Calculated properties

optB88-vdW run on ordered Si0.5Ge0.5 [#119], point defect As_Ge (next to 2 Ge and 2 Si), -0.8% biaxial strain in the (001) plane, 1/15 doping (remark: doubtful: it includes the strain energy of another functional's geometry) finished: energy of substitution = 0.6 eV
PBE run on calcium nickel zinc phosphide CaNiZnP2 [#119] (remark: doubtful: it includes the strain energy of another functional's geometry) finished: ΔH_f = -0.6 eV per atom
PBEsol run on ditantalum pentoxide (Ta2O5) [#65], (010) facet, 13.1 Å slab finished: EA = 4.9 eV [experiment: Ta2O5 (phase not stated): electron affinity = 3.3 eV]
PBE run on InGa2P3 [Cm], under -3.6% of biaxial strain in the (11-20) plane ({110} on the underlying cubic axes) finished: cell length a = 6.677 Å, unit cell dimension b = 4.096 Å, lattice constant c = 9.479 Å
PBE run on titanium niobium oxide TiNbO4 [#119], (100) facet, 7.8 Å slab finished: D(E) averaged from about 0.2 eV below to about 0.2 eV above E_F = 0.184 states/eV per atom
SevenNet-l3i5 (machine-learned potential) run on tin(IV) oxide (SnO2) [#180] finished: ΔH_f = -1.2 eV per atom [experiment: SnO2 (rutile, P42/mnm): formation enthalpy = -138.8 kcal/mol]
LDA run on sodium molybdenum sulfide NaMo3S3 [#176], (0001) facet, 11.1 Å slab (remark: doubtful: it includes the strain energy of another functional's geometry) finished: surface formation energy = 1.3 J m-2
PBE0 run on K4IBr2Cl [#139] (remark: doubtful: it includes the strain energy of another functional's geometry) finished: ΔE_mix vs. Im-3m K4Br3Cl and Im-3m K4I3Cl = 10.84 meV/atom